According to B3LYP-D4/C-PCM with no outer waters, [MoO2(C2H4NO2)(C2H5NO2)(OH)](aq) (distorted octahedral, singlet, ligand bound by 1 amine N and 2 carboxyl O, protonated at amine N; ligand, in any protonation state: glycinate) has a bond length r(N-H) at the H bearing the most positive charge of 1.029 Å, a zero-point energy of 456.8 kJ/mol and a CN(Mo) of 6.
At the B3LYP-D4/C-PCM with no outer waters level, [Pt(NH3)4]²⁺ in aqueous solution (singlet with a square-planar ligand arrangement) shows a bond length r(N-H) at the H bearing the most positive charge of 1.027 Å, a zero-point energy of 415.6 kJ/mol, a Pt–L sym. str. harmonic freq. of 526 cm⁻¹ and a CN(Pt) of 4.
According to B3LYP-D4/C-PCM with no outer waters, C3H4N2 in an aqueous medium (singlet, protonated at ring N; ligand, in any protonation state: imidazole) has a bond length r(N-H) at the H bearing the most positive charge of 1.018 Å and a zero-point energy of 186.9 kJ/mol.
At the B3LYP-D4/C-PCM with no outer waters level, aqueous C2H5N4⁺ (singlet, protonated at ring N ×2; ligand, in any protonation state: 3-amino-1,2,4-triazole) shows a bond length r(N-H) at the H bearing the most positive charge of 1.021 Å and a zero-point energy of 232.9 kJ/mol.
According to B3LYP-D4/C-PCM with no outer waters, [Ir(NH3)6]⁴⁺ in aqueous solution (octahedral, spin multiplicity 2) has a bond length r(N-H) at the H bearing the most positive charge of 1.031 Å, a zero-point energy of 627.3 kJ/mol, an Ir–L sym. str. harmonic freq. of 543 cm⁻¹ and a CN(Ir) of 6.
According to B3LYP-D4/C-PCM with no outer waters, aqueous C3H12N2²⁺ (singlet, protonated at amine N ×2; ligand, in any protonation state: 1,3-diaminopropane) has a bond length r(N-H) at the H bearing the most positive charge of 1.029 Å and a zero-point energy of 442.6 kJ/mol.
According to B3LYP-D4/C-PCM with no outer waters, [Au(C2H3N3)(OH)](aq) (linear, singlet, ligand bound by 1 ring N, protonated at ring N; ligand, in any protonation state: 1,2,4-triazole) has a bond length r(N-H) at the H bearing the most positive charge of 1.021 Å, a zero-point energy of 194.7 kJ/mol and a CN(Au) of 2.
According to B3LYP-D4/C-PCM with no outer waters, aqueous C2H10N2²⁺ (singlet, protonated at amine N ×2; ligand, in any protonation state: ethylenediamine) has a bond length r(N-H) at the H bearing the most positive charge of 1.030 Å and a zero-point energy of 367.7 kJ/mol.